{"formula": "HfPd6Au5", "sg": "Cmmm, no. 65", "xc": "r2SCAN", "Vzz(Hf) [×10²¹ V/m²]": -2.02}
{"formula": "La6RhIrPt2", "sg": "R3, no. 146", "xc": "r2SCAN", "Vzz(Ir) [×10²¹ V/m²]": -2.19, "Ir quadrupolar asymmetry parameter ηQ": 0.00, "Ir quadrupolar coupling constant CQ (absolute value) [MHz]": 43.3, "max. NQR freq. (Ir) [MHz]": 21.6}
{"formula": "ScIrGa3", "sg": "Pm-3m, no. 221", "xc": "r2SCAN", "Vzz(Ir) [×10²¹ V/m²]": 6.05, "Ir quadrupolar asymmetry parameter ηQ": 0.00}
{"formula": "CaNiN", "sg": "P4/mmm", "xc": "r2SCAN", "Vzz(Ca) [×10²¹ V/m²]": 6.09, "Ca quadrupolar asymmetry parameter ηQ": 0.00, "Ca quadrupolar coupling constant CQ (absolute value) [MHz]": 6.01, "max. NQR freq. (Ca) [MHz]": 1.29, "Vzz(Ni) [×10²¹ V/m²]": -2.57, "Ni quadrupolar asymmetry parameter ηQ": 0.00}